We ran DFT (PBEsol) on V randomly substituted for Ru in Ru (P6_3/mmc) (N_defects/N_sites = 3.1/100) and found that its typical dNN(V–V) is 3.71 angstrom, its typical separation of V from its nearest Ru neighbour is 2.60 angstrom and its typical dNN(Ru–Ru) is 2.62 angstrom.